Task: estimate the PBEsol result for Au1 La3 N1 in #63.
Answer: calculated E$_g$ 0.00 eV

Q: What does r2SCAN+rVV10 give for Li2PbTeO6 in Pnn2?
A: The calculated E$_g$ is 2.07 eV.

Q: What does HSE06 give for Mg4 O5 Zn1 in #87?
A: The calculated E$_g$ is 5.25 eV.

Task: estimate the HSE06 result for Hf2 N4 Th1 in #62.
Answer: calculated E$_g$ 1.05 eV

Q: What does r2SCAN+rVV10 give for potassium stannate in #62?
A: The calculated E$_g$ is 2.91 eV.

Task: estimate the HSE06 result for inverse spinel cadmium indium sulfide in #74.
Answer: calculated E$_g$ 1.22 eV
Measurements on CdIn2S4 (spinel, Fd-3m) find a band gap of 2.3 eV.

Task: estimate the HSE06 result for Heusler Ru2TaGa in Fm-3m.
Answer: calculated E$_g$ 0.33 eV

Q: What does r2SCAN give for B2 Fe2 Ga1 H1 in #65?
A: The calculated E$_g$ is 0.00 eV.

Task: estimate the HSE06 result for LiMgZn2GaO5 in C2.
Answer: calculated E$_g$ 3.87 eV

Q: What does HSE06+D3 give for Bi1 Cu1 Mg1 in #216?
A: The calculated E$_g$ is 0.00 eV.

Q: What does HSE06 give for Cd3 In2 O12 Sn3 in #11?
A: The calculated E$_g$ is 2.32 eV.

Task: estimate the HSE06 result for Ag1 Au3 O8 Sc4 in #194.
Answer: calculated E$_g$ 3.03 eV